Calculated properties

Q: What does PBE0-D3(BJ) give for gaseous Zr(NHtBu)(OMe)3?
A: The coordination bond length Zr-N, central atom to ligand is 2.050 Å, the coordination bond length Zr-O, central atom to ligand is 1.931 Å, the IAO partial charge of the central Zr atom is 1.56 e and the net Bader charge on the Zr center is 2.59 e.

Task: estimate the ωB97X-D3(BJ) result for the product complex of the gas-phase reaction Zr(N(CH3)2)4 + cyclo[NHSiH2NHSiH2] → Zr(cyclo[NSiH2NHSiH2])(N(CH3)2)3 + HN(CH3)2 (singlet; second reactant: a molecular model of a silazane ring of two Si; surface modeled: silicon nitride).
Answer: r(Zr–N) of the scissile bond 2.42 Å, Zr–N Mayer BO (bond cleaved in the reaction) 0.33, r(H–N) of the scissile bond 2.83 Å, H–N Mayer BO (bond cleaved in the reaction) 0.00, d(Zr–N) for the bond formed by the reaction 2.02 Å and Mayer bond order of the Zr–N bond formed in the reaction 1.01

Q: What does B3LYP-D4/C-PCM give for the second transition state in the aqueous cleavage of the Zr-N bond of Zr(OH)3-NH2 (a cluster model of the oxidised surface of a nitride of Zr) by HF with H3O⁺ (3 further explicit waters, etchant at 1 mol/L, its parts already together, a path on which the metal first binds the new group; at this point: Zr-N breaks)?
A: The length of the Zr–N bond to the leaving group is 3.017 Å and the imaginary frequency (absolute value) is 162 cm⁻¹.

Q: What does PBE0-D3(BJ) give for gaseous Zr(NEt2)(OMe)3?
A: The coordination bond length Zr-N, central atom to ligand is 2.046 Å, the r<sub>min</sub>(Zr–O), centre to ligand is 1.922 Å, the d<sub>max</sub>(Zr-O), center to ligand is 1.933 Å, the IAO partial charge of the central Zr atom is 1.54 e and the net Bader charge on the Zr center is 2.58 e.

Q: What does ωB97X-D3(BJ) give for the transition state of the gas-phase reaction Zr(N(CH3)2)4 + cyclo[NHSiH2NHSiH2] → Zr(cyclo[NSiH2NHSiH2])(N(CH3)2)3 + HN(CH3)2 (singlet path; second reactant: a molecular model of a silazane ring of two Si; surface modeled: silicon nitride)?
A: The r(Zr–N) for the bond being broken is 2.24 Å, the MBO(Zr–N) for the breaking bond is 0.57, the r(H–N) for the bond being broken is 1.22 Å, the MBO(H–N) for the breaking bond is 0.50, the forming Zr–N bond length is 2.36 Å and the Mayer's bond order for the nascent zirconium-nitrogen bond is 0.40.

Q: What does B3LYP-D4/C-PCM give for the second transition state in the aqueous cleavage of the Zr-N bond of ZrF3-NHZr(OH)3 (a cluster model of the oxidised surface of a nitride of Zr) by HF2⁻ (3 further explicit waters, etchant at 1 mol/L, a path on which the metal first binds the new group; at this point: Zr-F forms)?
A: The length of the Zr–N bond to the leaving group is 2.188 Å, the imaginary frequency (absolute value) is 109 cm⁻¹, the forming Zr–F bond distance is 3.462 Å and the attack angle relative to the bond to the leaving group is 67 degrees.

Q: What does ωB97X-D3(BJ) give for gaseous Zr(NMe2)⁺ (triplet, rearranged, cation of: (dimethylamido)zirconium)?
A: The Zr–N distance is 1.918 Å.

Task: estimate the B3LYP-D4/C-PCM result for the transition state in the aqueous cleavage of the Zr-N bond of ZrF3-NHZr(OH)3 (a cluster model of the oxidised surface of a nitride of Zr) by acid hydrolysis with H3O⁺ (3 further explicit waters, etchant at 1 mol/L, hydrolysis; at this point: Zr-N breaks).
Answer: length of the Zr–N bond to the leaving group 3.367 Å and imaginary frequency (absolute value) 83 cm⁻¹

Q: What does B3LYP-D4/C-PCM give for the second transition state in the aqueous cleavage of the Zr-N bond of Zr(OH)3-NH2 (a cluster model of the oxidised surface of a nitride of Zr) by HF2⁻ (3 further explicit waters, etchant at 1 mol/L, a path on which the metal first binds the new group; at this point: Zr-F forms)?
A: The length of the Zr–N bond to the leaving group is 2.409 Å, the imaginary frequency (absolute value) is 114 cm⁻¹, the forming Zr–F bond distance is 2.849 Å and the attack angle relative to the bond to the leaving group is 66 degrees.

Task: estimate the B3LYP-D4/C-PCM result for the second transition state in the aqueous cleavage of the Zr-N bond of ZrF3-NHZr(OH)3 (a cluster model of the oxidised surface of a nitride of Zr) by HF (3 further explicit waters, etchant at 1 mol/L, a path on which the metal first binds the new group; at this point: Zr-N breaks).
Answer: length of the Zr–N bond to the leaving group 3.465 Å and imaginary frequency (absolute value) 61 cm⁻¹

Q: What does ωB97X-D3(BJ) give for gaseous Zr(NEt2) (name: (diethylamido)zirconium) (remark: a ground state's spin is unsure)?
A: The Zr–N distance is 1.973 Å.

Q: What does ωB97X-D3(BJ) give for the gas-phase ligand-exchange reaction ZrCl<sub>4</sub> + SiH<sub>3</sub>N(CH<sub>3</sub>)<sub>2</sub> → Zr(N(CH<sub>3</sub>)<sub>2</sub>)Cl<sub>3</sub> + SiH<sub>3</sub>Cl?
A: The new Zr–N bond length in the first product is 1.97 Å, the MBO of the newly formed Zr–N bond in product 1 is 1.11, the Hirshfeld stockholder charge on the first product's zirconium atom is 0.63 e, the new Si–Cl bond length in the second product is 2.05 Å, the MBO of the newly formed Si–Cl bond in product 2 is 1.13 and the q<sub>Hirshfeld</sub>(Si) in product 2 is 0.34 e.

Q: What does B3LYP-D4/C-PCM give for the first intermediate in the aqueous cleavage of the Zr-N bond of ZrF3-NHZr(OH)3 (a cluster model of the oxidised surface of a nitride of Zr) by H2O2 (keeping its O-O bond) (3 further explicit waters, etchant at 1 mol/L, a path on which the metal first binds the new group; at this point: with the bond whole and a new group other than water on the metal)?
A: The length of the Zr–N bond to the leaving group is 2.324 Å.

Q: What does ωB97X-D3(BJ) give for gaseous Zr(NMe2)(OH)⁻ (doublet, anion of: (dimethylamido)(hydroxo)zirconium)?
A: The Zr–N distance is 2.082 Å, the Zr–O distance is 1.985 Å and the N-Zr-O bond angle is 141 degrees.

Q: What does B3LYP-D4/C-PCM give for the first intermediate in the aqueous cleavage of the Zr-N bond of Zr(OH)3-NH2 (a cluster model of the oxidised surface of a nitride of Zr) by H3PO4 (3 further explicit waters, etchant at 1 mol/L, a path on which the metal first binds the new group; at this point: with the bond whole and a new group other than water on the metal)?
A: The length of the Zr–N bond to the leaving group is 2.386 Å.

Q: What does B3LYP-D4/C-PCM give for the second transition state in the aqueous cleavage of the Zr-N bond of Zr(OH)3-NHZr(OH)3 (a cluster model of the oxidised surface of a nitride of Zr) by F⁻ (3 further explicit waters, etchant at 1 mol/L, a path on which the metal first binds the new group; at this point: Zr-N breaks)?
A: The length of the Zr–N bond to the leaving group is 3.271 Å and the imaginary frequency (absolute value) is 110 cm⁻¹.